Calculated properties

Within DFT-PBEsol, CaZr2TeO8 [Cmmm] (remark: doubtful: two programs disagree under PBEsol) is found to have a conduction-band effective mass of 0.69 mₑ. Within WC, LuTeCl [P4/nmm] is found to have a conduction-band effective mass of 0.35 mₑ. Ra₃SrSe₄ [Cmmm, #65] was studied in TASK (remark: doubtful), where its conduction-band effective mass equals 0.45 mₑ. Within DFT-PBEsol, calcium hexafluorosilicate [Fm3̄m, #225] is found to have a conduction-band effective mass of 0.62 mₑ. Within DFT (LDA), CaInO2I [C2/m] is found to have a conduction-band effective mass of 0.29 mₑ. LiCu₃SSe [P3m1, #156] was studied in MS0, where its conduction-band effective mass equals 0.24 mₑ. Within BEEF-vdW, ZnPb₃S₃Se [R3m, #160] (remark: doubtful) is found to have a conduction-band effective mass of 0.33 mₑ. Within DFT-PBEsol, Cu₂Al₂SSe₃ [C2, #5] is found to have a conduction-band effective mass of 0.14 mₑ. Y₃Ag₃ZrTe₈ [R3̄m, #166] was studied in DFT (LDA) (remark: doubtful: the gap is so narrow that the bands may be inverted), where its conduction-band effective mass equals 0.43 mₑ. Cs2HgBr3Cl [Cm] was studied in EV93, where its conduction-band effective mass equals 0.44 mₑ. Cs₄Cd₂SnSi [Amm2, #38] was studied in OFR2 (remark: doubtful: the gap is so narrow that the bands may be inverted), where its conduction-band effective mass equals 0.40 mₑ. Within r²SCAN+rVV10, SrCa₂O₃ [P3̄m1, #164] is found to have a conduction-band effective mass of 0.54 mₑ.